Calculated properties

CuI (F-43m), in tension along [111], other stresses relaxed
functional: r2SCAN
shortest Cu–I bond length at peak stress among bonds present in the unstrained crystal: 2.64 Å
largest separation of initially neighbouring copper and iodine atoms at the highest stress reached: 2.81 Å